Simulation summary

## PtAg₂Cu₃ [P2/m, No. 10]
EAM (force field) results
frequency of the lowest Γ-point optical mode (negative values denote imaginary frequencies): 57.06 cm⁻¹

## TaGe₂ (tantalum digermanide) [I4/mmm, No. 139]
DFT (r2SCAN) results
frequency of the lowest Γ-point optical mode (negative values denote imaginary frequencies): 163.5 cm⁻¹

## CoPt₂Ni [P2/m, No. 10], -1.2% (001) biaxial strain
EAM (force field) results
frequency of the lowest Γ-point optical mode (negative values denote imaginary frequencies): 68.15 cm⁻¹

## NiCuTe [F4̄3m, No. 216], under 15 GPa
hybrid DFT (HSE06) results
frequency of the lowest Γ-point optical mode (negative values denote imaginary frequencies): 154.2 cm⁻¹

## La₂CuSiAl₆ [P4mm, No. 99]
DFT-PBEsol results
frequency of the lowest Γ-point optical mode (negative values denote imaginary frequencies): 76.87 cm⁻¹
phonon contribution to the basal-plane electrical resistivity at 300 K: 43.46 μΩ·cm
300 K lattice-scattering resistivity along c: 29.29 μΩ·cm
electron-phonon coupling parameter: 0.480
electron MFP at 300 K: 4.772 nm

## ScCu4In [F-43m], +2.4% uniaxial strain along [001]
PET-OMat-S (machine-learned potential) results
frequency of the lowest Γ-point optical mode (negative values denote imaginary frequencies): 95.11 cm⁻¹

## stannite-type silver zinc tin sulfide, +0.5% (001) biaxial strain
DFT-PBEsol results
frequency of the lowest Γ-point optical mode (negative values denote imaginary frequencies): 44.42 cm⁻¹

## ordered AlP₀.₂Sb₀.₈ [R3m, No. 160]
PET-OMAD-S (machine-learned potential) results
frequency of the lowest Γ-point optical mode (negative values denote imaginary frequencies): 37.36 cm⁻¹
mean κ_lat (T = 300 K): 20.70 W/mK
κ_L (⊥ c, 300 K): 22.91 W/mK
average κ_L at 300 K (isotopically pure): 20.95 W/mK

## Sr3GeO [Pm-3m], on the lattice of Ca3GeO
rev-vdW-DF2 results
frequency of the lowest Γ-point optical mode (negative values denote imaginary frequencies): 60.61 cm⁻¹

## InAl₂P₃ [Immm, No. 71], with the lattice vectors of GaAl₂P₃
DFT (r2SCAN) results
frequency of the lowest Γ-point optical mode (negative values denote imaginary frequencies): 90.38 cm⁻¹

## Ta₄AlSi [I422, No. 97]
vdW-DF2 results
frequency of the lowest Γ-point optical mode (negative values denote imaginary frequencies): 91.67 cm⁻¹

## CdZn3O4 [R3m], -2.4% biaxial strain in the (11-20) plane, other dimensions held
DFT-PBEsol results
frequency of the lowest Γ-point optical mode (negative values denote imaginary frequencies): 25.17 cm⁻¹